Calculated properties

Crystal; Space group; Functional; Total (electronic + ionic) dielectric constant; expt.
Nb₂BaO₆; R3m; r2SCAN meta-GGA; 61; Nb2BaO6 (hexagonal): static permittivity = 42 (ceramic, at microwave frequencies)